## Co in P63/mmc, free-standing 1.27 nm diameter [2-1-10] nanowire, 30 atoms per unit cell
PBEsol results
remark: not checked against measurements
E − E_bulk per atom at 0 K: 0.593 eV per atom
excess energy per unit nominal surface area at 0 K: 2.92 J/m^2

## zinc-blende Si0.5Ge0.5, (V(Si) + V(Ge)) complex, an ordered alloy, charge -2, spin 1, about Cs symmetry, nucleus: Si with 3 Ge at 2.47 to 2.62 Å and 2 Si at 2.77 to 2.79 Å, 4.33 Å from the atom with the most spin
DD-PBE0 on HSE06 geometries results
integrated spin magnetization in the atom's Voronoi volume: 0.030 electrons

## third transition state in the aqueous cleavage of the Si-O bond of Si(NHSiH3)2(OH)-OSiH3 (a cluster model of silicon oxynitride) by H3PO4, 3 further explicit waters, etchant at 1 mol/L, associative path; at this point: Si-O forms
B3LYP-D4/C-PCM results
d(Si–O) for the bond to the leaving group: 1.651 angstrom
absolute value of the imaginary frequency: 59 cm⁻¹
r(Si–O, forming): 2.958 angstrom
bond angle between the attacking and departing groups: 166 degrees

## InGaZnO4 in P2/m, Os(Ga), ordered-cation model, N↑ − N↓ equivalent to 2 μB at q = +3 and 1 μB at q = +2
HISS results
remark: this method missed its lab check
triple donor level (3+/2+) above E_v: 1.40 eV
triple donor level (3+/2+) below E_c: 2.64 eV

## YNiIn in P-62m
r2SCAN results
a-axis length: 7.408 angstrom
unit-cell parameter c: 3.792 angstrom
expt.: a = 7.486, c = 3.784 Å (Fe2P type)

## substrate-free Hf0.5Zr0.5O2 film 6 cation layers thick, cut parallel to the (100) plane of the monoclinic P21/c crystal, hafnium and zirconium occupying alternate planes, 1 NH3 added to each face of the 27 Å² cell
r2SCAN+rVV10 results
remark: not checked against measurements
layer-averaged cation Bader charge (cation layer 1 from the surface, mean of top and bottom): 2.58 e
layer-averaged cation Bader charge (cation layer 2 from the surface, mean of top and bottom): 2.65 e
layer-averaged cation Bader charge (cation layer 3 from the surface, mean of top and bottom): 2.66 e

## single Ru adatom on Ru(0001) with O preadsorbed at 11.8 × 10¹⁴ atoms/cm², in-plane cell area 1.02 nm²
r2SCAN+rVV10//rev-vdW-DF2 results
remark: the same calculation in rev-vdW-DF2 missed its lab check on clean surfaces
formation energy relative to the Ru bulk phase: 2.03 eV
adsorption energy difference from the bare surface (positive if weaker): 0.66 eV

## amorphous TiO2 with 4.1 OH per 100 Å² of surface, reaction O-H* + MoO2Cl2 → O-MoO2Cl* + HCl at a full inhibitor layer of butanethiol (bound by BuSH + OH* → C4H9S* + H2O; 2.7 per nm²), surface cell area 1.46 nm², p = 10 Pa
transition-state theory on optB88-vdW//r2SCAN+rVV10 results
remark: not checked against measurements; an unconfirmed saddle; one patch of a glass that a learned potential made; with estimated vibrations
Arrhenius activation energy E_a with the adsorbed state as initial state, T = 400 °C: 0.77 eV
common logarithm of the forward reaction rate coefficient (per second, from the adsorbed state) at 400 °C: 7.4
log10 of the reverse rate constant in s⁻¹ at 400 °C: 12.4
log10 of the reaction probability per impingement at T = 400 °C: -0.8

## β-Si3N4(0001) with 6.0 OH and 6.0 NH per nm², MoCl5 adsorbed, 1.50 nm² cell
transition-state theory on optB88-vdW//r2SCAN+rVV10 results
remark: not checked against measurements; includes a surface proton's move; the slab has a lower form
Arrhenius activation energy for molecular desorption (250 °C): 1.54 eV
decadic logarithm of the molecular desorption rate constant in s⁻¹ at 150 °C: -0.5
decadic logarithm of the molecular desorption rate constant in s⁻¹ at 250 °C: 3.1
decadic logarithm of the molecular desorption rate constant in s⁻¹ at 350 °C: 5.4
decadic logarithm of the molecular desorption rate constant in s⁻¹ at 450 °C: 7.1

## a single Ru adatom on bare CoSi2(111), ending in a Si-Co-Si trilayer
RPBE results
remark: the same calculation in r2SCAN+rVV10 missed its lab check on barriers; functionals disagree on its spin
surface migration energy by the hopping mechanism, easiest direction: 2.117 eV

## amorphous ternary oxide containing indium and zinc in a mole ratio of 1 to 2, O atom (bonded to 1 In and 2 Zn; 3.97 Å from the defect) at an O vacancy holding one H (charge -1; as H on metal; the missing O was bonded to 1 In and 2 Zn; nearest metals Zn at 1.8 Å, Zn at 2.0 Å, In at 2.2 Å, In at 3.2 Å and Zn at 3.3 Å)
HSE06 on r2SCAN geometries results
remark: such values missed their lab check; a learned potential made the glass; it may ionize in a larger cell; metals trap two of the electrons, and in HSE06 such forms are almost never as stable as charge +1
¹⁷O QCC (C_Q): 4.47 MHz

## clean Mo(110), reacted AlEt3 (split into C4H10Al (on Mo) and C2H5 (on Mo)), adsorption density 0.89 nm⁻²
r2SCAN on r2SCAN+rVV10 geometries results
remark: other products may be lower
post-adsorption work function φ: 3.86 eV

## amorphous SiO2 with 4.1 OH per 100 Å² of surface, inhibitor layer of phenylphosphonic acid (bound by PhPO3H2 + OH* → PC6H6O3* + H2O), supercell area 1.45 nm², surface density 0.7 molecules per nm²
r2SCAN+rVV10 results
remark: one patch of a glass that a learned potential made; the slab has a lower form
slab E_HOMO (vacuum level = 0): -6.94 eV
lowest unoccupied eigenvalue of the slab, aligned to the vacuum level: -1.92 eV

## HfSiO4 in I41/amd, Ga diffusing interstitially, path: the lowest for long-range travel along one line, charge +3
r2SCAN results
remark: not checked against measurements
migration energy ΔE_m: 0.31 eV
migration volume ΔV_m = ∂E_m/∂P: 1.6 Å^3
slope of migration energy vs. tensile biaxial strain in the (001) plane: -58 meV/%
strain coefficient of the migration energy under uniaxial tension along [100]: -27 meV/%

## interstitial chlorine in amorphous indium zinc oxide (In:Zn = 1:5), charge -1, as a chloride ion, with Cl bonded to Zn at 2.29 Å, In at 2.73 Å
r2SCAN results
remark: a learned potential made the glass
highest harmonic wavenumber of the defect with the host atoms frozen: 238 cm⁻¹
AIM charge q(Cl) of that atom: -0.67 e

## ZrGa2 in Cmmm, r2SCAN cell and atomic positions, with b > c > a
PBEsol results
G/A (ballistic) across (111): 0.421 ×10¹⁵ S/m²

## LaRu3B2 in P6/mmm, r2SCAN-relaxed structure
LAK results
⟨v_F⟩: 4.42 ×10⁵ m/s

## isolated neutral As–Br atom pair, lowest-lying electronic state obtained
scalar-relativistic r2SCAN results
E(HOMO) at a distance of 2 Å: -5.24 eV
E(HOMO) at a distance of 2.2 Å: -5.68 eV

## adsorbed C2H5 on Al-terminated Al3Ti(110)
r2SCAN+rVV10//rev-vdW-DF2 results
remark: the same calculation in rev-vdW-DF2 missed its lab check
ΔE_form (ref. CH4(g) and H2(g)): 1.36 eV

## amorphous phase of In-Ga-Zn-O with 10:1:1 cation stoichiometry, In atom (with a share of the trapped electrons; neighbours O at 2.12, 2.16, 2.18, 2.25 and 2.48 Å; nearest metal In at 2.74 Å; 5.03 Å from the defect) at interstitial H (charge -1; as a hydroxyl; nearest metals In at 2.6 Å, Zn at 2.6 Å, In at 2.7 Å, In at 2.8 Å and Zn at 2.9 Å)
HSE06 ΔSCF on r2SCAN geometries results
remark: not checked against measurements; a learned potential made the glass; it may ionize in a larger cell; metals trap two of the electrons, and in HSE06 such forms are almost never as stable as charge +1; without the cell's charged background, about 0.2 eV higher per unit of positive charge
In 3d chemical shift in binding energy, referenced to the average of all In sites in the defect-free film: -0.76 eV

## the reaction AlH3(N(CH3)3)* → AlH2(N(CH3)3)* + H* on Cu(111)
harmonic transition-state theory on rev-vdW-DF2 results
remark: this method missed its lab check on barriers; it probably has a faster way to split
log10 of the forward rate constant in s⁻¹ at 200 °C: 12.6
log10 of the forward rate constant in s⁻¹ at 300 °C: 12.7
log10 of the forward rate constant in s⁻¹ at 400 °C: 12.8
log10(k_rev/s⁻¹) at 300 °C, per site at unit coverages: 11.6
log10 of the probability of reaction per surface impingement from the gas at 300 °C: 0.0

## S⁻ formation from gaseous GeS2 by electron-induced ion-pair dissociation, leaving GeS⁺
ωB97M-V//ωB97X-D3(BJ) results
remark: not checked against measurements
thermochemical threshold at 0 K: 10.34 eV

## HfO2, recoiling O atom, monoclinic baddeleyite structure, axes a < b < c, β = 99°, bonded to 3 Hf, 192-atom cell at 0 K, kicked along [-1 -0.35 0.36], 68° from pointing at a bonded neighbour, on a line that passes 0.8 Å from the Hf atom 3.5 Å ahead, one trajectory after a recoil of 35.7 eV
r2SCAN molecular dynamics results
recoil atom kinetic energy after 27.79 fs: 5.35 eV
recoil atom kinetic energy after 41.91 fs: 1.27 eV
recoil atom kinetic energy after 62.29 fs: 0.70 eV
recoil atom kinetic energy after 93.77 fs: 0.45 eV
recoil atom kinetic energy after 139.63 fs: 0.58 eV
recoil atom kinetic energy after 211.29 fs: 0.48 eV

## otherwise H-covered Ge(110), band of the bend of H bonded to Ge and Si (the higher in wavenumber of 2 such; one mode per cell) at the reacting site after the step SiH3* → SiH* + H2(g) (at two bonded surface atoms (Ge-SiH3 and Ge-H)), 1.4 nm² cell
PBEsol results
remark: the product may have lower forms
harmonic wavenumber: 826 cm⁻¹

## HCN(ads) → CH(ads) + N(ads) on Si-terminated tetragonal WSi2(112)
harmonic transition-state theory on rev-vdW-DF2 results
remark: this method missed its lab check on barriers; the surface itself rearranges
log10 of the forward rate constant in s⁻¹ at 200 °C: 3.6
log10 of the forward rate constant in s⁻¹ at 300 °C: 5.3
log10 of the forward rate constant in s⁻¹ at 400 °C: 6.5
log10(k_rev/s⁻¹) at 300 °C, per site at unit coverages: -3.6
log10 of the probability of reaction per surface impingement from the gas at 300 °C: 0.0

## NiAl(110) with 1.1 Cl per nm² on its terrace, etch step *NiCl + *Cl → NiCl2(g) (the Ni is an adatom, and takes Cl from the terrace), surface area of 0.92 nm² per cell
r2SCAN+rVV10 results
remark: the saddle may be that of another motion
ZPVE correction to the reaction barrier: -0.01 eV

## gas-phase reaction SeI2 + NH3 → SeI(NH2) + HI
transition-state theory on ωB97M-V//PBE0-D3(BJ) results
remark: not checked against measurements; the barrier from the reactants' complex may be much higher
log10 of the pseudo-first-order rate constant in s⁻¹ at 100 Pa of co-reactant and 200 °C: -5.4
log10 of the pseudo-first-order rate constant in s⁻¹ at 100 Pa of co-reactant and 300 °C: -4.1
log10 of the pseudo-first-order rate constant in s⁻¹ at 100 Pa of co-reactant and 400 °C: -3.1

## Hf substituting for one Al atom at a depth of 2.1 Å in Al/Co-terminated CoAl(110)
rev-vdW-DF2 results
vertical offset of Hf above the highest atoms of the clean substrate: -2.01 angstrom
off-site relaxation distance of hafnium: 0.11 angstrom
closest hafnium–cobalt contact distance: 2.46 angstrom
closest hafnium–aluminum contact distance: 2.87 angstrom
net charge on hafnium (Bader partitioning): 1.20 e
maximum host-atom displacement: 0.16 angstrom

## RuAl in Pm-3m, Ni on Al's site at the antiphase boundary on (110), with a shift of 1/2[1-11], after sliding sideways from the ideal structure
r2SCAN results
d_NN(Ni), site closest to fault plane: 2.553 angstrom
shortest interatomic distance to Ni at a site far from the fault: 2.546 angstrom
relaxation volume far from the fault: -2.3 Å^3

## La2InGe2 in P4/mbm, r2SCAN-relaxed structure
HSE06 results
⟨v_F⟩: 5.61 ×10⁵ m/s

## the reaction HI* + O* → OH* + I* on Si-terminated NbSi2(10-12)
rev-vdW-DF2 results
remark: the surface itself rearranges
I-H bond length in the transition state (breaking bond): 1.76 angstrom
transition-state H–O distance for the bond being formed: 1.46 angstrom
ν_imag of the transition state (magnitude, slab frozen): 241 cm⁻¹
net atomic Bader charges summed over the adsorbate in the transition state: -1.38 e
ZPE(TS) − ZPE(reactant state): -0.03 eV

## Mg3In in P63/mmc, r2SCAN-relaxed structure
r2SCAN + Boltzmann transport with a constant mean free path results
remark: this method missed its lab check; the mean Hall coefficient's sign depends on the scattering that is assumed
295 K ordinary Hall coeff. (low field, B along a, − for electrons, + for holes): -0.663 ×10⁻¹⁰ m³/C
R_H (ordinary, B → 0, B ∥ c, T = 295 K, negative if electron-like): -2.15 ×10⁻¹⁰ m³/C
ordinary R_H at 295 K (low-field limit, directional average, negative if electron-like): -1.16 ×10⁻¹⁰ m³/C